* La7SbBr12 (R-3): r²SCAN+rVV10 ⟨q_Bader⟩(La) 1.60 e, ⟨q_Bader⟩(Sb) -2.04 e, ⟨q_Bader⟩(Br) -0.76 e
* Mg11Ni4Sn9 (Cmmm): DFT-r2SCAN Ni 3d partial density of states at the Fermi level per eV per Ni atom 0.47, Sn 5s partial density of states at the Fermi level per eV per Sn atom 0.055, Sn 5p partial density of states at the Fermi level per eV per Sn atom 0.47